DFT results

Nb,N-codoped polar orthorhombic ZrO$_2$ (Pca2₁) with Nb on 3.12% of cation sites and N on 1.56% of anion sites, zero external stress, single Zr$_{31}$NbO$_{63}$N SQS cell, concerted ferroelectric switching via tetragonal geometry; r2SCAN (remark: not checked against measurements); switching barrier: 37.7 meV per formula unit; energy of the reversed state relative to the start, with the dopants left in place: -0.2 meV per formula unit; spontaneous polarization (half the charge switched along c): 51.3 μC/cm²